Calculations on the gas-phase ligand exchange Cu(dmap)2 + BCl3 → Cu(dmap)Cl + BCl2OCH(CH2N(CH3)2)(CH3) (dmap: 1-dimethylamino-2-propoxide) with ωB97X-D3(BJ) yield a Cu-O distance (reacting bond in the first reactant) of 1.88 Å, a Cu-O Mayer bond order (reacting bond in the first reactant) of 1.17, a Hirshfeld charge on the Cu in the first reactant of 0.57 e, a B-Cl distance (reacting bond in the second reactant) of 1.74 Å, a B-Cl Mayer bond order (reacting bond in the second reactant) of 1.33 and a Hirshfeld charge on the B in the second reactant of 0.16 e.
Calculations on the transition state of the gas-phase ligand exchange Cu(hfac)(cod) + BH3 → CuH(cod) + BH2OC(CF3)(CHC(CF3)(O)) (singlet path, step 2 of 2; cod: 1,5-cyclooctadiene, hfac: hexafluoroacetylacetonate) with ωB97X-D3(BJ) yield a Cu-O distance (bond that the reaction breaks) of 2.49 Å, a Cu-O Mayer bond order (bond that the reaction breaks) of 0.03, a B-H distance (bond that the reaction breaks) of 2.90 Å, a B-H Mayer bond order (bond that the reaction breaks) of 0.04, a Cu-H distance (bond that the reaction forms) of 1.55 Å and a Cu-H Mayer bond order (bond that the reaction forms) of 0.97.